compound; method; nearest O neighbor distance in the transition-state geometry of the most favorable hop [Å]; Δz from the clean surface's topmost atom, at the saddle point of the hop with the lowest activation energy [Å]; Bader partial charge at the lowest-barrier hop's transition state [e]; magnitude of the adatom's Hirshfeld spin moment at the transition state of the lowest-barrier hop [μB]
Ag_1 on bare monoclinic ZrO₂(1̄11); r2SCAN+rVV10; 2.38; 1.73; 0.01; 0.72